1. α-AlF3(01-12) (CN = 5 site), reaction Al* + 3 F* + HI(g) → Al vacancy + AlF2I(g) + HF(g) at a top Al atom (originally bonded to 5 F), simulation cell with a 1.92 nm² cross-section parallel to the surface: HSE06-D3(BJ)//r2SCAN+rVV10 (remark: r2SCAN+rVV10 missed its lab check on which materials etch) overall reaction energy per atom removed 5.45 eV
2. RhSi (Pnma), randomly placed Rh atoms on Si sites, 3.0 per 100 lattice sites, or 6% of the Si sites: GGA-PBEsol (remark: a cell changed shape, which a film might not allow) density of states at the Fermi level 0.41 states/(eV atom)
3. adsorbed Ni(CH3N(CH2)CH2CH(CH3)O) on Ni(111): RPBE//rev-vdW-DF2 (remark: the same calculation in rev-vdW-DF2 missed its lab check) formation energy (against Ni(s), CH4(g), NH3(g), H2O(g) and H2(g)) 7.08 eV
4. Cl-precovered Mo(110) (8.9 Cl per nm²) with adsorbed BH3, 1.12 nm² of surface per periodic cell: optB88-vdW//rev-vdW-DF2 (remark: the same calculation in rev-vdW-DF2 missed its lab check on clean surfaces; the layer rearranges into a higher form than its reference, and a lower one may exist) adsorption energy (negative if bound) -0.96 eV, change in adsorption energy from the clean surface (positive if weaker) 1.85 eV
5. dimerized Si(100)-(2×1) with one terminal Si-Cl bond per dimer atom, etch step (*Si)2(*SiCl)Si• + FNO(g) → (*Si)2(*SiCl)SiF + NO(g) (the dangling bond taking F from FNO), computational cell spanning 1.18 nm² in the surface plane: r2SCAN+rVV10 change in the cell's outward dipole (after the step, with any gaseous product gone, from the surface before the step) -0.07 e Å
6. rock salt GaN with Zn on 33.3% of the cation sites and Ta on 16.7% of the cation sites, stress-free, one quasi-random Ga24Zn16Ta8N48 cell: HSE06 on r2SCAN+rVV10 geometries (remark: not checked against measurements) highest filled level relative to the wurtzite phase's (aligned at the anions) -0.64 eV, lowest empty level relative to the wurtzite phase's (aligned at the anions) -0.31 eV
7. m-HfO2, defect pair of the H interstitial and a C dopant on an O site, 3-fold Hf-coordinated O site, mean distance 2.08 Å, total magnetic moment 1 μB for q = +2 and 0 μB for q = +1: DD-r2SCAN (remark: it has rearranged away from the named sites; one charge is never the lowest (negative U)) mass-weighted displacement ΔQ between the charge states (+2/+1) 2.41 amu^½ Å, largest displacement of an atom between the charge states (+2/+1) 0.23 Å
8. 4H-SiC, Mn interstitial, 4H structure, charge state +1, defect density 1e20 cm^-3, orientationally averaged, electron-phonon scattering not included: PBEsol (partly with r2SCAN force constants) + T-matrix and Boltzmann transport (remark: the same calculation in r2SCAN missed its lab check on dopants that give free carriers; the defect's scattering is probably a little low) lattice thermal conductivity at 200 K 354 W/(m K), lattice thermal conductivity at 400 K 154 W/(m K), lattice thermal conductivity at 600 K 104 W/(m K)
9. α-Al2O3, F dopant on an O site, q = -1, off-site relaxation to a geometry resembling F_i + neighboring vacancy: r²SCAN distance from F to O (the 2nd nearest O among the neighbors of F and of its starting site) 2.26 Å, stretching force constant between F and O (the 2nd nearest O among the neighbors of F and of its starting site) 7.6 eV/Å², distance from F to O (the 3rd nearest O among the neighbors of F and of its starting site) 2.32 Å, stretching force constant between F and O (the 3rd nearest O among the neighbors of F and of its starting site) 5.6 eV/Å², distance from F to Al (the 3rd nearest Al among the neighbors of F and of its starting site) 2.43 Å, stretching force constant between F and Al (the 3rd nearest Al among the neighbors of F and of its starting site) 0.2 eV/Å²
10. post-reaction complex for the gas-phase ligand metathesis SnCl4 + Zn(C2H5)2 → Sn(C2H5)Cl3 + Zn(C2H5)Cl, in the singlet electronic state: PBE0-D3(BJ)//ωB97X-D3(BJ) (remark: not checked against measurements) enthalpy at 298 K relative to the separated reactants -144.2 kJ/mol
11. clean Si-Co-Si trilayer-terminated CoSi2(111) with adsorbed Br2, coverage 0.91 per nm², reacted: split into 2 × Br (on Co and Si), 1 Br-Br bond opened: r2SCAN+rVV10 nonlocal dispersion term of the adsorption energy -0.34 eV
12. B-Nb2O5 (C2/c), interstitial Cl: DD-RSH-CAM (remark: a lower state may be missing; this method missed its lab check) transition level above valence band (+1/-1) 3.34 eV, transition level below conduction band (+1/-1) 1.63 eV
13. electron-impact fragmentation of OsI2 gas into the cation OsI⁺ and the atomic anion I⁻: ωB97M-V//ωB97X-D3(BJ) (remark: not checked against measurements) thermochemical threshold energy at 0 K 8.22 eV
14. 3C-SiC (F-43m) with Sb on 3.12% of the C sites (1.5×10²¹ cm⁻³), periodic array of neutral dopants, at the undoped r2SCAN lattice, no spin-orbit coupling: r²SCAN (remark: not checked against measurements) number of free electrons per dopant 1
15. amorphous Si3N4 with 4.3 NH2 and 4.3 NH per 100 Å² of surface, reaction RuO4 → RuO4* (in which the surface's Si-N bond parts) at a full inhibitor layer of pivalic acid (bound by tBuCOOH + NH2* → C5H9O2* + NH3; 3.4 per nm²), 1.16 nm² surface unit cell, gas-phase pressure of 10 Pa: transition-state theory on HSE06-D3(BJ)//r2SCAN+rVV10 (remark: not checked against measurements; a structure isn't fully relaxed; from a constrained structure, not a true saddle; its edge-sharing tetrahedra may be unusually reactive; its electronic state is in doubt; one patch of a glass that a learned potential made; other bonds change too; the final products' energy is unknown; the slab has a lower form; with estimated vibrations) log10 of the net rate per site in s⁻¹, ignoring competing reactions (150 °C) -29.5, log10 of the net rate per site in s⁻¹, ignoring competing reactions (250 °C) -23.7, log10 of the net rate per site in s⁻¹, ignoring competing reactions (350 °C) -19.7
16. cyclo[CH(SiCl)CHCHCHCH]* ⟶ (Cp)* + SiCl* on CoSi(100) with mixed Co/Si termination: rev-vdW-DF2 Si-C distance in the transition state (breaking bond) 2.49 Å, magnitude of the transition state's imaginary frequency (rigid slab) 185 cm-1, net Bader charge on the adsorbate in the transition state -0.36 e, zero-point correction to the forward barrier -0.04 eV
17. GeH(GeH3)F-GeH3 + HO2⁻ reaction (aqueous Ge-Ge oxidation, cluster model of Ge), reactants plus 3 explicit H2O, etchant conc. 1 M, multistep oxidative route: ωB97M-V/SMD//B3LYP-D4 (remark: this method missed its lab check; no saddle was found, so a constrained structure stands in for it; in ωB97M-V/SMD it lies below a neighboring minimum, so is no barrier from that side) Gibbs energy of the first transition state relative to the separated reactants (Ge-O forms, 25 °C) 16.3 kJ/mol
18. Ru(0001), with a full layer of H in fcc hollows, reaction MoO2Cl2 → MoO2Cl* + Cl*, 1.01 nm² cell: RPBE//r2SCAN+rVV10 (remark: not checked against measurements) reaction energy (from the separated reactants to the adsorbed products, with the surface annealed) 1.21 eV
19. ReOF + O⁻ channel of DEA to gaseous ReO2F: r2SCAN-D4//ωB97X-D3(BJ) (remark: not checked against measurements) thermochemical threshold energy at 0 K 5.65 eV
20. reaction Rh(acac)(CO)2* + O* → Rh(CO)2* + CH3C(O)2CHC(CH3)O* on Rh(111), acac: acetylacetonate: optB88-vdW//rev-vdW-DF2 (remark: this method puts whole depositions too far uphill) reaction energy (each species adsorbed separately) 1.21 eV
21. interstitial O in amorphous In-Ga-Zn oxide (In:Ga:Zn = 2:3:1), Fermi level at the conduction band minimum, against ½O2: HISS (remark: a learned potential made the glass; not checked against measurements, and a related check on crystals missed) standard deviation over sites of the formation energy (charge 0) 0.25 eV, standard deviation over sites of the formation energy (charge -2) 0.41 eV
22. gaseous SnCl3(NHMe2), name: trichloro(dimethylamine)tin: ωB97M-V//ωB97X-D3(BJ) (remark: not checked against measurements) adiabatic ionization energy 6.68 eV
23. gas-phase reaction Hf(CH3O)(MeCp)2(CH3) + Si(OH)(NH2)3 → Hf(OSi(NH2)3)(CH3O)(MeCp)2 + CH4, second reactant: a molecular model of a silanol on nitride; surface modeled: silicon nitride: transition-state theory with Eckart tunneling on PBE0-D3(BJ)//ωB97X-D3(BJ) (remark: not checked against measurements) log10 of the rate constant in cm³ molecule⁻¹ s⁻¹ (100 °C, high-pressure limit) -21.0, log10 of the rate constant in cm³ molecule⁻¹ s⁻¹ (200 °C, high-pressure limit) -20.3, log10 of the rate constant in cm³ molecule⁻¹ s⁻¹ (300 °C, high-pressure limit) -19.9, log10 of the rate constant in cm³ molecule⁻¹ s⁻¹ (400 °C, high-pressure limit) -19.5
24. monoclinic ZrO2 (P21/c), Si on Zr's site next to a vacancy of Zr, in the lowest form on its migration path: HSE06 (remark: a rival form or path lies close; not checked against measurements) lowest principal value of the elastic dipole (positive if it expands the crystal) (charge -4, Fermi level at the valence band top) 0.3 eV, middle principal value of the elastic dipole (positive if it expands the crystal) (charge -4, Fermi level at the valence band top) 7.9 eV, highest principal value of the elastic dipole (positive if it expands the crystal) (charge -4, Fermi level at the valence band top) 21.3 eV
25. zinc blende AlN doped with 33.3% Ga on the cation sites, stress-free, Al32Ga16N48 SQS supercell, one configuration: LDA (remark: not checked against measurements) energy relative to the wurtzite phase 27.3 meV per formula unit
26. amorphous oxide of In and Ga in the atomic ratio 3:1, In atom (neighbours O at 2.09, 2.13, 2.17, 2.17 and 2.22 Å; nearest metal In at 3.23 Å; 2.77 Å from the defect) at an O vacancy (charge +2; the missing O was bonded to 3 In; nearest metals In at 2.3 Å, In at 2.4 Å, In at 2.5 Å, In at 2.8 Å and Ga at 3.7 Å): HSE06 ΔSCF on r2SCAN geometries (remark: not checked against measurements; a learned potential made the glass; without the cell's charged background, about 0.2 eV higher per unit of positive charge) core-level In 3d binding-energy shift (relative to its element's mean in the defect-free film) 0.46 eV
27. Mo monomer on a monolayer of Ru strained pseudomorphically to Ta(110): r2SCAN+rVV10 (remark: this method missed its lab check on metal adatoms; the adatom is metastable, as it's lower once it enters or rearranges the surface; the slab's magnetism may be an artefact; the clean slab's structure differs between functionals; the added element's arrangement is assumed) adsorption energy from the free atom (negative if bound) -5.226 eV
28. Al-As hydrolysis step in acidic wet etching of AlAs (modeled by the AlCl2(H2O)-AsH2 cluster) with aqueous H3O⁺, 3 additional explicit water molecules, 1 M etchant, hydrolysis: LC-ωPBE-D3(BJ)/SMD//B3LYP-D4 (remark: this method missed its lab check; in ωB97M-V/SMD it lies below a neighboring minimum, so is no barrier from that side; includes the metal's uptake of water; the metal may hold too few waters) Gibbs energy of the second transition state relative to the separated reactants (Al-As breaks, 25 °C) -60.4 kJ/mol
29. Sc + Tl system (two neutral atoms in free space), lowest electronic state obtained, classical binary collision, repulsive part of the potential only, energy in the centre-of-mass frame: scalar-relativistic PBE0 (remark: not checked against measurements) momentum-transfer cross section (at 100 eV) 4.84 Å², momentum-transfer cross section (at 300 eV) 2.95 Å², momentum-transfer cross section (at 1000 eV) 1.60 Å², momentum-transfer cross section (at 3000 eV) 0.847 Å²
30. SiF3I* → SiF3* + I* on the Mo/Si-terminated (110) surface of tetragonal MoSi2: harmonic transition-state theory on r2SCAN+rVV10//rev-vdW-DF2 (remark: the same calculation in rev-vdW-DF2 missed its lab check on barriers; DFT didn't follow the whole path) log10 of the forward rate constant in s⁻¹ (200 °C) 10.7, log10 of the forward rate constant in s⁻¹ (300 °C) 11.0, log10 of the forward rate constant in s⁻¹ (400 °C) 11.2, log10 of the backward rate constant in s⁻¹ (300 °C, per site at unit coverages) -1.3, log10 of the reaction probability per collision from the gas (300 °C) 0.0
31. wurtzite-type AlN with zinc substituted on 4.17% and tantalum on 2.08% of the cation sites, stress-free, Al45Zn2TaN48 SQS supercell, one configuration: r²SCAN (remark: the same calculation in r2SCAN+rVV10 missed its lab check) optical permittivity perpendicular to c 4.34, optical permittivity along c 4.56
32. the aqueous cleavage of the Si-O bond of SiF2-O in the ring SiF2O(SiH2O)4 (a cluster model of SiO2) by acid hydrolysis with H3O⁺, 3 further explicit waters, etchant at 1 mol/L, associative path: ωB97M-V/SMD//B3LYP-D4 (remark: this method missed its lab check; probably too high, as the hydronium must stay beside the bond) Gibbs energy barrier at 25 °C (largest rise from the reactants or any minimum reached first) 77.9 kJ/mol, log10 of the Eyring rate per bond in s⁻¹ (25 °C, 1 mol/L of etchant) -0.9, log10 of the second-order Eyring rate constant per bond in L mol⁻¹ s⁻¹ (25 °C, dilute limit) -0.9